HfZrCN (P21/m), (010) surface, 8.1 Å film
functional: GGA-PBEsol
calculated energy gap: 0.00 eV

PdNiSi2 (Pmn21), (010) surface, 10.7 Å film
functional: LDA
remark: doubtful: it includes the strain energy of another functional's geometry
surface energy γ: 2.05 J/m^2

rhombohedral BiSbTe3 (R3m), two-dimensional structure, 3 layers
functional: PBE+D3(BJ)
remark: doubtful
EA: 4.43 eV

trigonal MoSSe (P-3m1), two-dimensional structure, 1 layer
functional: r2SCAN+D3(BJ)
remark: doubtful
ionization potential: 6.20 eV

HfSnS4 (P21), (100) surface, 12.4 Å film
functional: GGA-PBEsol
EA: 5.92 eV

antiperovskite Ca3SnO
functional: LDA
remark: doubtful
G_Hill: 53.85 GPa
VRH Young's modulus: 127.0 GPa
elastic stiffness constant C11: 129.3 GPa
elastic stiffness constant C12: 34.44 GPa
elastic stiffness constant C44: 58.62 GPa
Poisson's ratio from the Hill-averaged bulk and shear moduli: 0.179

trigonal CoPd (P-3m1), (10-10) facet, 4.5 Å film
functional: r²SCAN
electronic density of states near the Fermi level (within about 0.2 eV): 0.940 states/eV per atom
spin polarization around the Fermi energy: -72.46 %
largest single-site spin moment (m_max): 2.117 Bohr magnetons

hexagonal CaCdAsBr (P-6m2), (11-20) facet, 9.6 Å film
functional: HSE06
EA: 2.72 eV

Zn2Te3O8 (C2/c), (001) surface, 17.3 Å film
functional: HSE06@PBE
calculated minimum vertical band gap: 4.823 eV

hexagonal Mg6AlSn (P-6m2), Cd replacing Mg (Cd_Mg) (site 2 of 2), 1 in 18
functional: r²SCAN
electronic density of states near the Fermi level (within about 0.4 eV): 0.387 states/eV per atom

MgCuAl2 (Cmcm), Li substituting for Mg, 1 in 12
functional: r²SCAN
energy of substitution: -0.06 eV

tetragonal LuTiSi (P4/nmm), neutral Ti vacancy defect (Vac_Ti), 24-atom cell, from the pure elements
functional: r²SCAN
E_form: 2.69 eV

PdIn (Pm-3m), (110) surface, 9.2 Å film
functional: MACE-MPA-0 (machine-learned potential)
surface energy γ: 0.66 J/m^2

tetragonal Ti3WCu4 (I4mm)
functional: EAM (force field)
G_Hill: 47.28 GPa
VRH Young's modulus: 126.5 GPa
highest Gamma-point phonon wavenumber of the calculated cell: 284.8 1/cm

L11 PtCu (R-3m), (10-10) surface, 3.9 Å film
functional: MACE-MPA-0 (machine-learned potential)
surface energy γ: 1.69 J/m^2

corundum-type In2O3, neutral In vacancy defect (Vac_In), 30-atom cell
functional: GGA-PBEsol
average outward displacement of the defect's nearest neighbors: 0.204 Å
displacement d_max of the most displaced host atom: 0.235 Å